First-principles data

## H/Si(100)-(2×1) with H-Si-Si-H dimers, etch step (*Si)2(*SiH)CH + HCl(g) → (*Si)(*SiH)CH2 + *SiCl (HCl breaking the C-Si back bond; C in place of the reacting Si atom), 1.18 nm² supercell
HSE06-D3(BJ)//r²SCAN+rVV10 results
remark: its k-points omit Γ, so the gap may be too wide
computed pre-reaction bandgap of the thin slab with surface states: 2.08 eV
vacuum-aligned HOMO level of the starting slab: -5.43 eV
E_LUMO (slab, before reaction, vs. vacuum): -3.35 eV
computed electronic band gap of the thin slab in the transition structure, with surface states included: 2.04 eV
computed E_g of the thin slab with adsorbed products, surface states included: 2.20 eV

## a-SiO₂ with a surface Si-CH₃ concentration of 4.1 × 10¹⁴ cm⁻², etch step (*O)2Si(CH3)2 + HF(g) → (*O)SiF(CH3)2 + *OH (HF breaking the Si-O back bond), at the Si atom initially bonded to two O (1.64, 1.65 Å) and two C (1.84, 1.85 Å), 1.65 Å bond cleaved, 1.45 nm² surface cell
HSE06-D3(BJ)//r²SCAN+rVV10 results
remark: one patch of a glass that a learned potential made; one site of one small amorphous model
computed pre-reaction bandgap of the thin slab with surface states: 6.96 eV
vacuum-aligned HOMO level of the starting slab: -7.94 eV
E_LUMO (slab, before reaction, vs. vacuum): -0.98 eV
computed electronic band gap of the thin slab in the transition structure, with surface states included: 6.75 eV